compound & symmetry & system & theory & remark & result \\
\hline
HfO2 & Pca21 & C on O's site next to N on O's site, in its lowest form at each charge & DFT-HSE06 & not checked against measurements & V_rel (q = 0) 3.2 Å^3 \\
bixbyite In2O3 & Ia-3 & C on O's site next to Ti on In's site, in its lowest form at each charge & DD-r²SCAN & not checked against measurements & relaxation volume for q = +1, EF at the VBM -2.7 Å^3; relaxation volume ΔV_rel of the +1 charge state, Fermi energy at the conduction band edge 3.0 Å^3; (dE_f/dε_∥)_min over orientations, (001) biaxial strain, tension positive, q = +1, EF = E_VBM -26 meV/%; largest (most positive) strain derivative of the formation energy among defect orientations, (001) biaxial tension, charge state +1, Fermi level at the valence band maximum 103 meV/%; strain derivative of the defect formation energy for uniaxial stress along [110] (tensile strain positive), charge state +1, EF at the VBM, minimum over defect orientations -26 meV/%; maximum strain derivative of the defect formation energy over orientations, uniaxial tension along [110], charge state +1, Fermi level at the VBM 64 meV/% \\